{"formula": "KBaBi₂O₆", "sg": "Fm3̄m", "xc": "r²SCAN", "⟨ε_2^inter⟩ (λ = 800–2500 nm)": 0.0, "volume-normalized absorption cross-section of a small spherical particle in water, averaged over λ = 700–1350 nm [μm² per μm³]": 36.2, "volume-normalized absorption cross-section of a small spherical particle in water, averaged over λ = 400–700 nm [μm² per μm³]": 9.6}
{"formula": "ThAu₂Ge₂", "sg": "I4/mmm", "xc": "r²SCAN", "⟨ε_2^inter⟩ (λ = 800–2500 nm)": 34.7, "volume-normalized absorption cross-section of a small spherical particle in water, averaged over λ = 700–1350 nm [μm² per μm³]": 4.8, "volume-normalized absorption cross-section of a small spherical particle in water, averaged over λ = 400–700 nm [μm² per μm³]": 13.4}
{"formula": "Na₈Pd₃As", "sg": "R3̄m", "xc": "r²SCAN", "⟨ε_2^inter⟩ (λ = 800–2500 nm)": 20.0, "volume-normalized absorption cross-section of a small spherical particle in water, averaged over λ = 700–1350 nm [μm² per μm³]": 13.2, "volume-normalized absorption cross-section of a small spherical particle in water, averaged over λ = 400–700 nm [μm² per μm³]": 30.7}
{"formula": "ThAu₂Al₂", "sg": "I4/mmm", "xc": "r²SCAN", "⟨ε_2^inter⟩ (λ = 800–2500 nm)": 26.7, "volume-normalized absorption cross-section of a small spherical particle in water, averaged over λ = 700–1350 nm [μm² per μm³]": 5.8, "volume-normalized absorption cross-section of a small spherical particle in water, averaged over λ = 400–700 nm [μm² per μm³]": 17.7}
{"formula": "Au2Zn2Sn", "sg": "I4/mmm", "xc": "r²SCAN", "⟨ε_2^inter⟩ (λ = 800–2500 nm)": 59.1, "volume-normalized absorption cross-section of a small spherical particle in water, averaged over λ = 700–1350 nm [μm² per μm³]": 2.2, "volume-normalized absorption cross-section of a small spherical particle in water, averaged over λ = 400–700 nm [μm² per μm³]": 10.9}
{"formula": "LuRh₃", "sg": "Pm3̄m", "xc": "r2SCAN+rVV10", "⟨ε_2^inter⟩ (λ = 800–2500 nm)": 58.9, "volume-normalized absorption cross-section of a small spherical particle in water, averaged over λ = 700–1350 nm [μm² per μm³]": 1.9, "volume-normalized absorption cross-section of a small spherical particle in water, averaged over λ = 400–700 nm [μm² per μm³]": 19.2}
{"formula": "Sc2RuHg", "sg": "P4/mmm", "xc": "r²SCAN", "⟨ε_2^inter⟩ (λ = 800–2500 nm)": 15.4, "volume-normalized absorption cross-section of a small spherical particle in water, averaged over λ = 700–1350 nm [μm² per μm³]": 6.8, "volume-normalized absorption cross-section of a small spherical particle in water, averaged over λ = 400–700 nm [μm² per μm³]": 16.4}
{"formula": "SrCa3Pt", "sg": "I4mm", "xc": "r²SCAN", "⟨ε_2^inter⟩ (λ = 800–2500 nm)": 38.5, "volume-normalized absorption cross-section of a small spherical particle in water, averaged over λ = 700–1350 nm [μm² per μm³]": 5.6, "volume-normalized absorption cross-section of a small spherical particle in water, averaged over λ = 400–700 nm [μm² per μm³]": 58.2}
{"formula": "BaPd₂Al₂", "sg": "I4/mmm", "xc": "r²SCAN", "⟨ε_2^inter⟩ (λ = 800–2500 nm)": 26.2, "volume-normalized absorption cross-section of a small spherical particle in water, averaged over λ = 700–1350 nm [μm² per μm³]": 4.7, "volume-normalized absorption cross-section of a small spherical particle in water, averaged over λ = 400–700 nm [μm² per μm³]": 40.3}
{"formula": "CaBe2Ge2-type SrPd₂Sb₂", "xc": "r²SCAN", "⟨ε_2^inter⟩ (λ = 800–2500 nm)": 34.9, "volume-normalized absorption cross-section of a small spherical particle in water, averaged over λ = 700–1350 nm [μm² per μm³]": 5.9, "volume-normalized absorption cross-section of a small spherical particle in water, averaged over λ = 400–700 nm [μm² per μm³]": 30.3}
{"formula": "InZrSe₂", "sg": "P3̄m1", "xc": "r²SCAN", "⟨ε_2^inter⟩ (λ = 800–2500 nm)": 11.2, "volume-normalized absorption cross-section of a small spherical particle in water, averaged over λ = 700–1350 nm [μm² per μm³]": 11.7, "volume-normalized absorption cross-section of a small spherical particle in water, averaged over λ = 400–700 nm [μm² per μm³]": 15.2}
{"formula": "Na₂Pd", "sg": "I4/mcm", "xc": "r²SCAN", "⟨ε_2^inter⟩ (λ = 800–2500 nm)": 6.4, "volume-normalized absorption cross-section of a small spherical particle in water, averaged over λ = 700–1350 nm [μm² per μm³]": 10.1, "volume-normalized absorption cross-section of a small spherical particle in water, averaged over λ = 400–700 nm [μm² per μm³]": 42.4}
{"formula": "CaGaN", "sg": "P4/nmm", "xc": "r²SCAN", "⟨ε_2^inter⟩ (λ = 800–2500 nm)": 8.8, "volume-normalized absorption cross-section of a small spherical particle in water, averaged over λ = 700–1350 nm [μm² per μm³]": 6.6, "volume-normalized absorption cross-section of a small spherical particle in water, averaged over λ = 400–700 nm [μm² per μm³]": 27.8}
{"formula": "Hf₃Rh₅", "sg": "Pbam", "xc": "r²SCAN", "⟨ε_2^inter⟩ (λ = 800–2500 nm)": 38.9, "volume-normalized absorption cross-section of a small spherical particle in water, averaged over λ = 700–1350 nm [μm² per μm³]": 4.2, "volume-normalized absorption cross-section of a small spherical particle in water, averaged over λ = 400–700 nm [μm² per μm³]": 11.9}
{"formula": "Li₂RhAs", "sg": "F4̄3m", "xc": "r²SCAN", "⟨ε_2^inter⟩ (λ = 800–2500 nm)": 13.6, "volume-normalized absorption cross-section of a small spherical particle in water, averaged over λ = 700–1350 nm [μm² per μm³]": 8.1, "volume-normalized absorption cross-section of a small spherical particle in water, averaged over λ = 400–700 nm [μm² per μm³]": 43.8}
{"formula": "Th₃Ru", "sg": "I4̄2m", "xc": "r²SCAN", "⟨ε_2^inter⟩ (λ = 800–2500 nm)": 91.8, "volume-normalized absorption cross-section of a small spherical particle in water, averaged over λ = 700–1350 nm [μm² per μm³]": 2.3, "volume-normalized absorption cross-section of a small spherical particle in water, averaged over λ = 400–700 nm [μm² per μm³]": 10.0}